DFT results

When a neutral Zr vacancy in monoclinic ZrTi2NiSi4 in Pm (32-atom supercell, referenced to the pure elements) is calculated with r²SCAN, the formation energy is 3.22 eV.

When a neutral H interstitial in La2Pd4InSi3 in P-4m2 (30-atom cell, from the pure elements) is calculated with PET-OMAD-S (machine-learned potential), the formation energy is 0.12 eV.

We ran r²SCAN+rVV10 on a neutral Ni vacancy in hexagonal Hf2Pt3Ni3 in P63/mmc (48-atom supercell, referenced to the pure elements) and found that its formation energy is 1.65 eV.

When a neutral Te-on-S antisite (site 4 of 4) in WSTe in Cm (24-atom cell, from the pure elements) is calculated with optB88-vdW, the formation energy is 1.24 eV.

We ran SCAN on a neutral Al vacancy (next to 4 Sb) in trigonal InAl3P2Sb2 in P3m1 (32-atom supercell, referenced to the pure elements) (remark: doubtful: it includes the strain energy of another functional's geometry) and found that its formation energy is 2.38 eV.

We ran AM05 on a neutral C interstitial in SnSi7C8 in C2 (48-atom cell, from the pure elements) (remark: doubtful: it includes the strain energy of another functional's geometry) and found that its formation energy is 5.50 eV.

When a neutral Sn-on-In antisite (site 4 of 5) in tetragonal MgIn12Sn3 in P4/mmm (32-atom supercell, referenced to the pure elements) is calculated with LDA (remark: doubtful: it includes the strain energy of another functional's geometry), the formation energy is 0.10 eV.

When a neutral Si vacancy (site 2 of 7) in monoclinic SnSi7C2 in Cm (30-atom supercell, referenced to the pure elements) is calculated with PET-OMAD-S (machine-learned potential), the formation energy is 2.08 eV.

We ran r²SCAN+SOC on a neutral In vacancy (next to 3 Ag, 5 Au and 4 In) in monoclinic Au5Ag4In3 in Cm (36-atom supercell, referenced to the pure elements) (remark: doubtful: it includes the strain energy of another functional's geometry) and found that its formation energy is 0.67 eV.

We ran MACE-MPA-0 (machine-learned potential) on a neutral Sb vacancy (site 2 of 6) in trigonal In5AlSb6 in P3m1 (36-atom supercell, referenced to the pure elements) and found that its formation energy is 1.59 eV.

When a neutral Co-on-W antisite in WCo2Ni in P4/mmm (32-atom cell, from the pure elements) is calculated with PET-OMat-S (machine-learned potential), the formation energy is 0.20 eV.

When a neutral La vacancy in MgLaRh4 in F-43m (24-atom cell, from the pure elements) is calculated with SCAN+rVV10 (remark: doubtful: it includes the strain energy of another functional's geometry), the formation energy is 4.08 eV.

We ran PET-MAD-S 1.6 (machine-learned potential) on a neutral N vacancy in orthorhombic Hf3GaN in Cmcm (30-atom supercell, referenced to the pure elements) and found that its formation energy is 4.29 eV.

We ran r²SCAN on a neutral Nb vacancy in trigonal NbTi2Si3C6 in P3m1 (48-atom supercell, referenced to the pure elements) and found that its formation energy is 3.78 eV.

We ran r²SCAN on the neutral O interstitial in monoclinic In2GaSb3 in P21 (24-atom supercell, referenced to the pure elements) and found that its formation energy is -1.46 eV.

When a neutral Sb vacancy in monoclinic Ga3AlP2Sb2 in C2 (32-atom supercell, referenced to the pure elements) is calculated with MS0 (remark: doubtful: it includes the strain energy of another functional's geometry), the formation energy is 3.26 eV.